PBEsol on r2SCAN+rVV10 geometries predicts that a short-circuited capacitor of tetragonal P4mm BaTiO3(001) with Ni-terminated NiAl(001) electrodes (tFE = 17 cation layers, TiO2-terminated, NiAl (CsCl type) strained to the FE lattice, sharp interfaces, single domain) (remark: not checked against measurements; carriers spilled into the film in r2SCAN+rVV10, so barriers and fields reflect a pinned band edge, not the interface) has an out-of-plane electric field E_film (negative if opposed to the polarization P) of -1.0 MV/cm. scalar-relativistic CCSD(T) gives a free pair of neutral bromine and yttrium atoms (lowest electronic state found, relative to the separated-atom limit) (remark: not checked against measurements) an interaction energy at a separation of 0.35 Å of 5848.7 eV, an interaction energy at a separation of 0.4 Å of 4050.9 eV, an interaction energy at a separation of 0.45 Å of 2925.9 eV, an interaction energy at a separation of 0.5 Å of 2177.3 eV, an interaction energy at a separation of 0.6 Å of 1161.7 eV and an interaction energy at a separation of 0.7 Å of 670.5 eV. PBEsol gives the band of the Al-F stretch of F bonded to Al (one mode per cell) on AlN(10-10), with one F on each top Al and one H on each top N (0.9 nm² per periodic cell) a harmonic vibrational frequency of 818 1/cm. transition-state theory on rev-vdW-DF2//r2SCAN+rVV10 (no better than guessing on published processes) predicts that the initial uptake of HfI4 after the inhibitor acetylacetone (enol) (100 Pa; a full layer wherever it stays) on bare W(110) surface versus an amorphous Si3N4 surface with 4.3 NH2 per nm² and 4.3 NH per nm² (precursor partial pressure 10 Pa) (remark: this method missed its lab check on sticking probabilities; first steps on ideal surfaces, not a film's selectivity; one patch of a glass that a learned potential made; the slab has a lower form; this approach missed its lab check on selectivity; uptake on Si3N4 may be too high) has a log10 of the uptake rate ratio of W(110) to Si3N4 at 150 °C of -19.8 and a log10 of the uptake rate ratio of W(110) to Si3N4 at 250 °C of -17.7. ωB97M-V//ωB97X-D3(BJ) predicts that electron-impact dissociative attachment of AlH2I gas forming AlH2 and I⁻ (remark: not checked against measurements) has a thermochemical reaction threshold ΔE(0 K) of 0.69 eV. LAK on r2SCAN geometries gives an O atom (bonded to 3 In and 1 Zn at 2.09 to 2.34 Å) in a-In-Zn-O (cation ratio In:Zn = 1:1) (defect-free quenched configuration #4) (remark: such values missed their lab check; a learned potential made the glass) an electric quadrupole coupling constant C_Q of the O-17 nucleus of 3.17 MHz. r2SCAN+rVV10//rev-vdW-DF2 predicts that Ru(C6H6)(tmm) adsorbed on Ru(0001) (tmm: trimethylenemethane) (remark: the same calculation in rev-vdW-DF2 missed its lab check) has an E_ads (negative if bound) of -2.09 eV and a ΔEf (vs. Ru(s), CH4(g), H2(g)) of 11.53 eV. optB86b-vdW on r2SCAN geometries gives Li on Al's site in TiAl3 [I4/mmm] (the lowest of the inequivalent sites, rich limits set by the pure elements or spontaneous vacancies, ignoring other compounds) (remark: not checked against measurements) an E_sol(Li), Ti-rich, μ_Li = E_bulk(Li) of 0.58 eV and an E_sol(Li), Al-rich, μ_Li = E_bulk(Li) of 1.12 eV. transition-state theory on ωB97M-V//r2SCAN+rVV10 with a CCSD(T) cluster correction gives the reaction O-H* + (O)2BCl* → (O)3B* + HCl (later ligand exchange; following O-H* + BCl3 → O-BCl2* + HCl and then O-H* + O-BCl2* → (O)2BCl* + HCl; the grafted B is bonded to two O of the surface) on non-crystalline SiO2 with 4.1 surface OH per nm² (in-plane supercell area 1.45 nm²) (remark: r2SCAN+rVV10 missed its lab check on barriers; may be largely strain; one patch of a glass that a learned potential made) a decadic logarithm of the kinetic constant in 1/s from the starting configuration of the reaction path at 100 °C of -13.8, a decadic logarithm of the kinetic constant in 1/s from the starting configuration of the reaction path at 200 °C of -8.3, a decadic logarithm of the kinetic constant in 1/s from the starting configuration of the reaction path at 300 °C of -4.7 and a decadic logarithm of the kinetic constant in 1/s from the starting configuration of the reaction path at 400 °C of -2.2. r2SCAN gives wurtzite ZnO with lanthanum substituted on 4.17% of cation sites and a compensating cation-vacancy concentration of 2.08% of cation sites (0 GPa, Zn45La2O48 quasirandom supercell, single configuration) (remark: the same calculation in r2SCAN+rVV10 missed its lab check) a high-frequency dielectric constant perpendicular to the c axis of 4.25 and a high-frequency dielectric constant parallel to the c axis of 4.34. transition-state theory on r2SCAN+rVV10 gives the reaction Ru(EtCp)(dmpd) → Ru(EtCp)* + dmpd* (Ru(EtCp)(dmpd) = (2,4-dimethylpentadienyl)(ethylcyclopentadienyl)ruthenium) at a full inhibitor layer of butanal (bound by butanal → C4H7O* + ½ H2; 5.6 per nm²) on pristine TiN(100) (lateral cell area 1.78 nm², under 10 Pa of gas) (remark: not checked against measurements; a surface atom is drawn up, over an unknown barrier; from a constrained structure, not a true saddle; the inhibitors move aside, over an unknown barrier; with estimated vibrations) a log10 of the frequency factor for reaction of the adsorbed molecule in s⁻¹ at 250 °C of 13.6 and a log10 of the forward rate constant from the adsorbed state (s⁻¹) at 250 °C of -59.6. r2SCAN+rVV10 gives rock salt Zn0.67Mg0.33O with uncompensated vacancies on 2.08% of the O sites (0 GPa, Zn32Mg16O47 quasirandom supercell, single configuration) a volume per cation of 18.95 Å^3. r2SCAN+rVV10 predicts that the reaction MoOCl4 → MoOCl3* + Cl* on a-WO3 surface (4.1 OH nm⁻²) representing the native oxide of tungsten (in-plane cell area 1.46 nm²) (remark: one patch of a glass that a learned potential made) has a Bader atomic charge of the W atom taking part in the reaction, at the transition state of 3.03 e, a Bader atomic charge of the O atom taking part in the reaction, at the transition state of -1.02 e, a Bader atomic charge of the Mo atom taking part in the reaction, at the transition state of 2.51 e and a Bader atomic charge of the Cl atom taking part in the reaction, at the transition state of -0.57 e. ωB97M-V/C-PCM//B3LYP-D4 gives Si–N bond cleavage in SiF3-NHSiH3 (a silicon nitride cluster model) by HF2⁻ with NH4⁺ in aqueous solution (explicit solvation by 3 extra waters, 1 molar etchant in preassociated form, associative channel) (remark: this method missed its lab check) a ΔG of the product complex vs. separated reactants (25 °C) of -69.8 kJ/mol. r2SCAN+rVV10//rev-vdW-DF2 predicts that Hf(NH2)Cl4* + H* -> Hf(NH2)Cl3* + HCl* on Hf/N-terminated HfN (100) (remark: the same calculation in rev-vdW-DF2 missed its lab check; the program warned about an electronic state; close to its periodic image, so may depend on the cell's size; freeing the products takes more than this barrier; only an estimate, as no saddle converged; a reactant or product has no intact minimum) has a transition-state energy relative to the separately adsorbed reactants of 2.33 eV. harmonic transition-state theory on rev-vdW-DF2 gives CH2CCHC(CH2)O(ads) → CH2CCHCCH2(ads) + O(ads) on Si-terminated PtSi(011) (axes b < a < c) (remark: this method missed its lab check on barriers) a base-10 logarithm of the forward reaction rate constant in s⁻¹ at 200 °C of -3.5, a base-10 logarithm of the forward reaction rate constant in s⁻¹ at 300 °C of -0.4 and a base-10 logarithm of the forward reaction rate constant in s⁻¹ at 400 °C of 1.7. r2SCAN-D4//ωB97X-D3(BJ) gives gaseous CHFClI (name: chlorofluoroiodomethane) (remark: not checked against measurements) an adiabatic electron affinity EA_ad (anion fragments into a weakly bound complex) of 1.50 eV. transition-state theory on optB88-vdW//r2SCAN+rVV10 predicts that the reaction [C2H2N3]* + HfCp(NMe2)3 → NMe2* + [C2H2N3]Hf(C5H5)(NMe2)2 (HfCp(NMe2)3 = (cyclopentadienyl)tris(dimethylamido)hafnium) at a full inhibitor layer of 1,2,4-triazole (bound by triazole + NH2* → C2H2N3* + NH3; 3.4 per nm²), less one molecule per cell, on a-Si3N4 with 4.3 NH2/nm² and 4.3 NH/nm² (lateral cell area 1.16 nm², under 10 Pa of gas) (remark: not checked against measurements; a lower path may exist; its edge-sharing tetrahedra may be unusually reactive; one patch of a glass that a learned potential made; the slab has a lower form; with estimated vibrations) has a log10 of net reaction events per site per second at 150 °C, disregarding competing reactions of -18.6, a log10 of net reaction events per site per second at 250 °C, disregarding competing reactions of -15.5 and a log10 of net reaction events per site per second at 350 °C, disregarding competing reactions of -13.9. optB88-vdW//rev-vdW-DF2 gives the BCl3/Rh(111) adsorption system (remark: the same calculation in rev-vdW-DF2 missed its lab check) an E_ads (negative if bound) of -1.41 eV and an E_form (ref. HCl(g), BH3(g), H2(g)) of -3.83 eV. ωB97X-D3(BJ) gives the transition state of the gas-phase oxidative addition RhH(CO)3 + SiH2Cl2 → RhH(SiH2Cl)Cl(CO)3 (singlet path) an interatomic distance R(Si-Cl) of the cleaving bond of 2.20 Å, a Mayer bond index of the breaking Si···Cl bond of 0.81, a bond-forming Rh···Si distance of 2.62 Å, a MBO of the forming Rh–Si bond of 0.41, a bond-forming Rh···Cl distance of 2.46 Å and a MBO of the forming Rh–Cl bond of 0.45. B2GP-PLYP-D3(BJ)//ωB97X-D3(BJ) predicts that the gas-phase ion-pair formation e⁻ + YCl3(OH2) → YCl3⁻ + H2O⁺ + e⁻ (remark: not checked against measurements) has a thermochemical reaction threshold ΔE(0 K) of 12.16 eV. PBEsol on r2SCAN geometries predicts that an added Cu atom in a-As2Se3 (averaged over the lowest-energy site in each cell) (remark: not checked against measurements; a learned potential made the glass; the guest binds to a flaw of the glass in some cells) has a (1+/1−) thermodynamic transition level above the valence band edge of 0.59 eV. CCSD(T)//ωB97X-D3(BJ) gives the gas-phase dissociation Ru(C6H6) → Ru + C6H6 (remark: not checked against measurements; some of this molecule's thresholds have a large triples correction; an atom's spin-orbit lowering may be too small) a bond dissociation energy at 0 K of 2.05 eV. ωB97M-V/C-PCM//B3LYP-D4 predicts that the aqueous cleavage of the Si-O bond of Si(OH)2-O in the ring Si(OH)2O(Si(OH)2O)3 (a cluster model of SiO2) by OH⁻ (with 3 extra explicit water molecules and 1 M etchant, via an associative route) (remark: this method missed its lab check; the change with temperature is unreliable) has a log10 of the Eyring rate constant per bond (s⁻¹) at 80 °C and 1 M etchant of 5.5. HSE06+rVV10 on r2SCAN+rVV10 geometries gives one Ti adatom on unsupported monolayer graphene bearing a divacancy in the 555-777 configuration (remark: not checked against measurements; assumes that the spin changes freely) a through-sheet diffusion barrier from where the atom lands of 4.18 eV. PBEsol on r2SCAN geometries predicts that an interstitial Ga atom in a-SiOₓ (x = 1.5) (charge state +3, EF at midgap, averaged over the lowest-energy site of each cell) (remark: not checked against measurements; the glass is a bond-switching model; charge or spin leaves the guest in some cells) has a dissolution energy relative to bulk Ga of 6.69 eV and a dissolution energy with respect to a free Ga atom of 3.63 eV. DD-PBE0 predicts that interstitial H in amorphous InGaZnO4 (cooled at 270 K/ps) (168-atom sample no. 4) (remark: a learned potential made the glass; not checked against measurements) has a conduction band minimum minus the (+1/-1) transition level from the lowest formation energy over sites in each charge state (only the hydride included for -1) of -0.34 eV and a +1/-1 transition level depth below the conduction band edge, from the global-minimum site of each charge state of 0.11 eV. r2SCAN+rVV10 predicts that the reaction Hf(NMe2)4 → C8H23HfN4* + H* (by C-H scission; Hf(NMe2)4 = tetrakis(dimethylamido)hafnium) at a full inhibitor layer of CF3COOH (bound by CF3COOH → C2OF3* + O* + ½ H2; 3.4 per nm²), less one molecule per cell, on clean W(110) surface (in-plane cell area 1.48 nm²) has a r‡(C–H) for the reacting atoms of 1.46 Å, a r‡(H–W) for the reacting atoms of 3.02 Å and a r‡(C–W) for the reacting atoms of 3.11 Å. ωB97M-V//ωB97X-D3(BJ) gives the gas-phase dissociation AlH(NHMe)⁻ → Al(NHMe) + H⁻ (remark: not checked against measurements) a reaction energy for dissociation at 0 K of 1.96 eV. PBEsol + Boltzmann transport with a constant mean free path predicts that Ca4Rh3H12 [#229] (structure optimized with r2SCAN) (remark: the same calculation in r2SCAN missed its lab check; the mean Hall coefficient's sign depends on the scattering that is assumed) has a low-field Hall coefficient R0 at T = 295 K of -1.00 ×10⁻¹⁰ m³/C. transition-state theory on r2SCAN+rVV10 predicts that a single Co adatom at an A step (with a square microfacet) of Al(111) (remark: this method missed its lab check on barriers; the adatom is metastable, as it's lower once it enters or rearranges the surface) has a rate constant k(25 °C) per path for hops along the step's lower edge of 0.22 s⁻¹, a rate constant k(100 °C) per path for hops along the step's lower edge of 120 s⁻¹, a rate constant k(250 °C) per path for hops along the step's lower edge of 150000 s⁻¹ and a rate constant k(400 °C) per path for hops along the step's lower edge of 8.2e+06 s⁻¹. optB88-vdW//rev-vdW-DF2 gives the SiH3F/Mo(111) adsorption system (remark: the same calculation in rev-vdW-DF2 missed its lab check; some starts fell apart, so it may be short-lived) an E_ads (negative if bound) of -1.39 eV and an E_form (ref. HF(g), SiH4(g), H2(g)) of -2.56 eV.